Simulation summary

amorphous SiO2 with 4.1 OH per 100 Å² of surface, reaction O-[C3H9Si]* + HfCp(OMe)3 → O-Hf(C5H5)(OMe)2* + [C3H9Si]OMe (HfCp(OMe)3 = (cyclopentadienyl)trimethoxohafnium) at a full inhibitor layer of (dimethylamino)trimethylsilane (bound by SiMe3(NMe2) + H* → SiC3H9* + C2H7N; 2.8 per nm²), less one molecule per cell,, A = 1.45 nm², P = 10 Pa
functional: transition-state theory on ωB97M-V//r2SCAN+rVV10
remark: not checked against measurements; an unconfirmed saddle; one patch of a glass that a learned potential made; the slab has a lower form; with estimated vibrations
log10 of the rate constant of the reaction from the adsorbed state in s⁻¹ (250 °C): -5.5

gaseous SiFI3, name: fluorotriiodosilane
functional: ωB97M-V without VV10//ωB97X-D3(BJ)
remark: not checked against measurements
mean static electronic polarizability: 19.0 Å³

Ru(0001) surface with a 1/4 ML p(2×2) oxygen adlayer in hcp hollow sites, F atom (in CF; bonded to C) of reacted CF2 (split into CF (on Ru) and F (on Ru)), θ = 0.99 nm⁻²
functional: PBEsol ΔSCF on r2SCAN+rVV10 geometries
remark: its lab check passed, but had no case like this; other products may be lower
core-level F 1s binding energy (from the Fermi level, calibrated to one measured line): 685.84 eV

gas-phase reaction Ge(dmamp)2 + NH3 → Ge(NH2)(dmamp) + Hdmamp, dmamp: 1-dimethylamino-2-methyl-2-propoxo
functional: transition-state theory on ωB97M-V//PBE0-D3(BJ)
remark: not checked against measurements; the barrier from the reactants' complex may be much higher
log10 of the rate per molecule in s⁻¹ under 100 Pa of the co-reactant (200 °C): -7.8
log10 of the rate per molecule in s⁻¹ under 100 Pa of the co-reactant (300 °C): -6.1
log10 of the rate per molecule in s⁻¹ under 100 Pa of the co-reactant (400 °C): -4.8

gas-phase dissociative ionization e⁻ + CuF(vtms) → Cu(vtms) + F⁺ + 2 e⁻, vtms: vinyltrimethylsilane
functional: B2GP-PLYP-D3(BJ)//ωB97X-D3(BJ)
remark: not checked against measurements
thermochemical threshold energy at 0 K: 23.23 eV

3C-SiC, vanadium on the silicon site, +1 charge state, 1 × 10²⁰ defects per cm³, at 300 K within the relaxation time approximation, excluding scattering by free carriers
functional: PBEsol (partly with r2SCAN force constants) + T-matrix and Boltzmann transport
remark: the same calculation in r2SCAN missed its lab check on dopants that give free carriers; the defect's scattering is probably a little low; may not be converged in the phonon mesh; from a small supercell, whose images affect the defect strongly
phonon frequency (below which 50% of the heat is carried): 3.5 THz
phonon mean free path (below which 50% of the heat is carried): 850 nm

TiSi2 in Fddd, V on Ti's site at the stacking fault on (001), with a shift of 1/4[110], axes b < a < c
functional: r2SCAN
remark: not checked against measurements
segregation energy (on the site nearest the fault plane, negative if bound): -0.012 eV
segregation energy (on the lowest site near the fault, negative if bound): -0.024 eV

loss of one H atom from adsorbed CH2NH to the Co(0001) surface, leaving CHNH* and H*
functional: harmonic transition-state theory on rev-vdW-DF2
remark: this method missed its lab check on barriers
log10 of the forward rate constant in s⁻¹ (200 °C): 11.6
log10 of the forward rate constant in s⁻¹ (300 °C): 11.9
log10 of the forward rate constant in s⁻¹ (400 °C): 12.1
log10 of the backward rate constant in s⁻¹ (300 °C, per site at unit coverages): 8.1
log10 of the reaction probability per collision from the gas (300 °C): 0.0

gas-phase ion-pair formation e⁻ + Si(NMe2)3(OiPr) → Si(NMe2)3⁺ + OiPr⁻ + e⁻
functional: B2GP-PLYP-D3(BJ)//ωB97X-D3(BJ)
remark: not checked against measurements
thermochemical threshold energy at 0 K: 8.31 eV

bare copper(111), reaction AlMe2(OiPr) → C5H12AlO* + H* (by C-H scission; AlMe2(OiPr) = isopropoxodimethylaluminium), 0.88 nm² of surface per supercell
functional: RPBE//r2SCAN+rVV10
remark: not checked against measurements
reaction energy (from the separated reactants to the adsorbed products): 0.74 eV

substrate-free Hf0.5Zr0.5O2 film with a thickness of 12 cation layers, cut parallel to the (011) plane of the polar Pca21 crystal, polar axis: c, ordering: alternate Hf and Zr planes, adsorbates: none, face labels: by as-cut polarization
functional: one-shot HSE06 on r2SCAN+rVV10 orbitals and geometries
remark: not checked against measurements
energy of the crystal that it was cut from relative to the bulk monoclinic (P21/c) phase: 66.1 meV per cation

Si(100)-2×1:H, with a single H on every dimer atom, reaction Si-H* + MoCl5 → Si-Cl* + MoHCl4 at a full inhibitor layer of butylphosphonic acid (bound by BuPO3H2 + H* → PC4H10O3* + H2; 5.1 per nm²), less one molecule per cell,, 1.18 nm² of surface per supercell
functional: optB88-vdW//r2SCAN+rVV10
remark: not checked against measurements; a structure isn't fully relaxed; from a constrained structure, not a true saddle
transition-state energy (relative to the separated reactants): 1.45 eV
activation barrier (from the adsorbed state): 2.33 eV
shift of the transition-state energy by the inhibitor (inhibited less uninhibited surface, each at its best site): 1.64 eV